Calculated properties

At the DFT (r2SCAN) level, Cd2AsI (No. 33) shows a net spin moment of 0.00 μB per atom. At the hybrid DFT (HSE06) level, Ta3O7F (No. 65) shows a calculated lowest direct bandgap of 4.42 eV and a calculated fundamental gap including spin–orbit effects of 3.76 eV.